## CuCl3 (space group C2/m), -1.2% uniaxial strain along [001]
r2SCAN+D3(BJ) results
magnetic moment per atom: 0.00 Bohr magnetons per atom